TaWSSe3 (P3m1), neutral S-on-W antisite, 24-atom cell / PBE+D3(BJ) / mean outward shift of the defect site's first shell of neighbours 0.095 Å / largest shift of a host atom 0.174 Å
ordered GeS0.5Te0.5 (#160), neutral germanium on the tellurium site, 28-site supercell / rev-vdW-DF2 / mean outward shift of the defect site's first shell of neighbours -0.248 Å / largest shift of a host atom 0.288 Å